First-principles data

crystal; space group; case; method; N(E) within ~0.4 eV of EF [states/eV per atom]; elastic strain energy [meV per atom]; σ (uniaxial, tension positive) [GPa]
hexagonal NbMoN2; P-6, hexagonal; under uniaxial strain of -0.5% in the [11-20] direction; DFT (PBEsol); 0.528; 0.240; -1.246